Simulation summary

We ran PBEsol on InGaAl2P4 in Amm2 and found that its volume is 21.5 Å³ per atom.